First-principles data

When In2AlGa2P3S3 in Pmm2 is calculated with rSCAN (remark: doubtful: it includes the strain energy of another functional's geometry), the alloy formation enthalpy from the Pmm2 parent compounds In2Ga3P3S3 and In2Al3P3S3 is 9.859 meV/atom.